Calculated properties

Task: estimate the r2SCAN result for CuIr₅Ti₄ (P4/mmm).
Answer: interband ε2 (3 eV) 28 and interband ε2 (5 eV) 13

Task: estimate the r2SCAN result for Zr₂CO (R-3m).
Answer: interband ε2 (0.5 eV) 81, interband ε2 (0.75 eV) 21, interband ε2 (1 eV) 7.1, interband ε2 (1.25 eV) 3.7, interband ε2 (1.5 eV) 5.7 and interband ε2 (2 eV) 10

Task: estimate the r2SCAN result for Rh₇Ti₄Si₆ (Im-3m).
Answer: interband ε2 (0.5 eV) 1.9, interband ε2 (0.75 eV) 8.3, interband ε2 (1 eV) 26, interband ε2 (1.25 eV) 29, interband ε2 (1.5 eV) 43 and interband ε2 (2 eV) 24

Task: estimate the r2SCAN result for Mg2Ag2Bi (P4/mbm).
Answer: interband ε2 (3 eV) 7.9 and interband ε2 (5 eV) 2.8

Task: estimate the r2SCAN result for Al₆AuNi₅ (Cmmm).
Answer: interband ε2 (3 eV) 9.8 and interband ε2 (5 eV) 8.9

Q: What does r2SCAN give for In₂Au₈Cu₃ (Cmmm)?
A: The interband ε2 (0.5 eV) is 79, the interband ε2 (0.75 eV) is 62, the interband ε2 (1 eV) is 48, the interband ε2 (1.25 eV) is 28, the interband ε2 (1.5 eV) is 18 and the interband ε2 (2 eV) is 7.8.

Q: What does r2SCAN give for In₅Pt₂Ca₄ (P2/m)?
A: The interband ε2 (3 eV) is 6.9 and the interband ε2 (5 eV) is 4.2.

Q: What does r²SCAN+rVV10 give for Ba2AgSe3 (Cmcm)?
A: The interband ε2 (0.5 eV) is 23, the interband ε2 (0.75 eV) is 16, the interband ε2 (1 eV) is 8.0, the interband ε2 (1.25 eV) is 1.6, the interband ε2 (1.5 eV) is 1.2 and the interband ε2 (2 eV) is 0.57.